First-principles data

We ran DFT (PBEsol) on CuGeTi2 (P4/mmm) ((001) in-plane biaxial strain of -0.5%) and found that its near-Fermi-level density of states (DOS, window half-width ≈ 0.2 eV) is 0.989 states/eV per atom, its average Fermi velocity is 2.700 10⁵ m/s, its E(ε) − E(0) is 0.282 meV/atom and its average in-plane stress (tensile positive) is -0.636 GPa.